Mn_Si substitutional defect at the Σ11 (113) symmetric [1-10]-tilt grain boundary in fluorite CoSi2, lowest-energy site, one solute atom per 0.94 nm²; r²SCAN; distance from the Mn solute to the nearest Co atom: 2.47 angstrom; distance from the Mn solute to the nearest Si atom: 2.50 angstrom; Hirshfeld-projected local moment on the Mn impurity atom: 3.63 Bohr magnetons; Voronoi polyhedral volume of the Mn solute atom: 14.6 Å³